Calculated properties

compound, system, method, remark, "average reaction energy per adsorbate (uncoated surface and gas as reference, negative = favourable) [eV]", work function of the bare surface [eV]
clean RuAl(110) surface, "ordered monolayer of the carboxylic acid C9H18O2 (R-COOH → RCOO* + ½ H2, R = octyl), packing density 3.99 molecules/nm², 1 per supercell", BEEF-vdW on rev-vdW-DF2 geometries, not checked against measurements; r2SCAN+rVV10's magnetism here may be an artefact, -1.64, 4.90